With AM05, we obtain for the (101) PtIn2 surface [I4/mcm, tetragonal] (4.2 Å film) (remark: doubtful: it includes the strain energy of another functional's geometry) a surface energy σ of 0.97 J m-2.
Calculations on Mo substituting for Al in zinc-blende AlP [F-43m] (1 in 27) with r²SCAN yield an a of 5.483 Å, a doped-site bond distance d_avg, averaged over the 4 nearest neighbours of 2.407 Å and a relative variation of the volume per atom of 0.203 %.
With r²SCAN+SOC, we obtain for the point defect Zn_{Al} (9-fold site) in La3Cu2Al3 [P21/m, monoclinic] (1 in 12) a DOS near EF (about ±0.4 eV) of 0.702 states/eV per atom.
Calculations on the point defect V_{Al} (q = 0) (site 3 of 7) in Al7P3As3Sb [Imm2, orthorhombic] (28-atom cell) with r²SCAN (remark: doubtful: the cell, or its vacuum, may be too small for this result) yield a mean outward displacement of first-shell atoms from the defect site of 0.276 Å and a maximum host-atom displacement of 0.737 Å.